Simulation summary

With DFT (r2SCAN), we obtain for CoSi2 (fluorite, C1), Σ11 (113)[1-10] symmetric tilt GB, Co on Si site (substituting on the most open Si site, one antisite atom per 0.94 nm²) (remark: not checked against measurements; the antisite atom relaxes over 1 Å off that site) a segregation energy from a substitutional site in bulk CoSi2 (negative if bound) of 0.23 eV.
Calculations on Cl_Si at the CoSi2(111) (Si-terminated)/TaN(0001) (WC-type, N-terminated) coincidence interface (area per solute 0.86 nm², supercell with 7:12 surface cells, rotation angle 10.9°, in-plane strains in TaN of -2.2% and -2.2%) with DFT (r2SCAN) (remark: not checked against measurements; an idealized interface, with no sites tried inside the TaN; a lower structure may exist; the clean interface may be only metastable) yield a segregation energy from a substitutional site in bulk CoSi2 (negative if bound) (most stable site) of -1.38 eV.
With DFT-PBEsol, we obtain for Co substituting for Si at the coincidence interface of Si-terminated CoSi2(111) with β-Si3N4(0001) (one antisite atom per 0.49 nm², matched at 4:1 surface cells, rotated by 0°, Si3N4 strained by -1.2% and -1.2%) (remark: not checked against measurements; an idealized interface, with no sites tried inside the Si3N4; the antisite atom relaxes over 1 Å off that site) a segregation energy from a substitutional site in bulk CoSi2 (negative if bound) (most stable site) of -0.44 eV.